When Ba2HgBiSb [P21/m] is calculated with DFT (PBEsol), the bulk modulus is 31 GPa.

We ran DFT (PBEsol) on SrY2Ag2Au [I4mm] and found that its bulk modulus is 63 GPa.

When CaPtAl3 [#107] is calculated with PET-OMAD-S (machine-learned potential), the bulk modulus is 78 GPa.

We ran DFT (PBEsol) on MgHgZn2Se4 [#160] and found that its bulk modulus is 55 GPa.

We ran hybrid DFT (HSE06) on TiTaMo6 [#38] and found that its bulk modulus is 255 GPa.

When BaMgBiH [#129] is calculated with hybrid DFT (HSE06), the bulk modulus is 31 GPa.

We ran DFT (PBEsol) on FeNi5 [#187] and found that its bulk modulus is 218 GPa.

When ScZn2SbSO5 [#1] is calculated with MACE-MPA-0 (machine-learned potential), the bulk modulus is 139 GPa.